Simulation summary

Task: estimate the GGA-PBEsol result for the 180° ferroelectric domain wall parallel to (010) in the polar orthorhombic (Pca2_1) phase of Hf<sub>0.5</sub>Zr<sub>0.5</sub>O<sub>2</sub> (with the tetragonal pattern kept and the polar layers in register, cations ordered in planes that alternate along c) (remark: not checked against measurements).
Answer: wall energy 351.3 mJ/m², barrier for the whole wall to move one step (with oxygen crossing the cation plane) 511.6 mJ/m² and change in polarization across the wall (with oxygen crossing the cation plane) 134.1 μC/cm²

Q: What does HSE06 on r2SCAN+rVV10 geometries give for the 180° DW on (21-30) in wurtzite-type Al<sub>0.417</sub>Ga<sub>0.583</sub>N (an IDB* with a kink every 2½ cells, whose step moves those kinks, one random arrangement of 216 sites) (remark: not checked against measurements)?
A: The wall energy is 347 mJ/m².